Calculated properties

formula; symmetry; system; theory; result
GaCuPd3; Cmcm; (151) slab; DFT-r2SCAN; work function 4.8 eV
Zn2TaN3; Cmc21; interstitial O; the study of a defect (r2SCAN, against HSE06's band edges); "defect's formation energy in mid-gap, under the growth that favours it 3.66 eV; interstitial's formation energy in mid-gap, from its element 0.15 eV"
Ni3Ta; Pmmn; (102) slab, spin polarisation off; DFT-r2SCAN; work function 4.8 eV
tetragonal FeLaAsO; -; -; DFT-r2SCAN; "shear modulus 46 GPa; Young's modulus 116 GPa"
Ga8P8PoSe31; P1; -; optB86b-vdW; volume 28 Å³/atom
FeNa2F5; C2/c; (100) slab; DFT-r2SCAN; surface energy 0.3 J/m2
Al3ZnHf2; R-3m; (01-15) slab; DFT-r2SCAN; work function 4.1 eV
GaSc; Pm-3m; neutral gallium monovacancy (V_Ga); DFT-r2SCAN; change of the net moment by a vacancy 0.00 μB